## the reaction MoO2Br2* → MoO2Br* + Br* on Mo(110) precovered with 5.3 H per nm², 1.12 nm² cell
optB88-vdW//rev-vdW-DF2 results
remark: the same calculation in rev-vdW-DF2 missed its lab check on clean surfaces' barriers
energy of the activated complex relative to the reactant in the gas phase: -4.86 eV
ΔE$_{TS}$ relative to the clean surface (gas-phase reference for both): 0.26 eV

## the reaction Rh(acac)(cod)* → Rh(CH3C(O)CHC(CH2)O)(cod)* + H* on Rh(111) precovered with 10.2 H per nm², 1.57 nm² cell, acac: acetylacetonate, cod: 1,5-cyclooctadiene
r2SCAN+rVV10//rev-vdW-DF2 results
remark: the same calculation in rev-vdW-DF2 missed its lab check on clean surfaces' barriers; any barrier to entering the layer is left out; the slab's lower magnetic state isn't used
energy of the activated complex relative to the reactant in the gas phase: -2.45 eV

## HCOOH* dissociation to HCOO* and H* on the PhEt-covered Ru(0001) surface (1.3 PhEt/nm²), 1.59 nm² cell, PhEt: ethylbenzene
optB88-vdW//rev-vdW-DF2 results
remark: the same calculation in rev-vdW-DF2 missed its lab check on clean surfaces' barriers; any barrier to entering the layer is left out
energy of the activated complex relative to the reactant in the gas phase: -0.57 eV